DFT results

* coherently strained Ta film on bare cubic TaN(100): r2SCAN+rVV10 (remark: this method missed its lab check on wetting; includes a change of the substrate itself; a soft, vacancy-free slab, unlike the real crystal) energy change per atom on transferring metal from its unstrained bulk to monolayer 3 -0.11 eV